At the HSE06 hybrid DFT level, a C vacancy near the interface of SiO2 on 4H-SiC(11-20) (0.8 Å into the 4H-SiC from interface 2, at a site bonded to 1 O + 3 Si) (remark: one site in one model; a metastable level; a charge may be bound only by the small cell; an unsure charge correction; this method missed its lab check) shows an E(-2/-3) − E_V in terms of the 4H-SiC valence band edge of 0.88 eV, an energy of the 4H-SiC CBM above the -2/-3 transition level of 2.25 eV, a defect level (-2/-3) above E_V of a-SiO2 of 2.99 eV and an energy from the -2/-3 transition level up to the amorphous SiO2 CBM of 4.48 eV.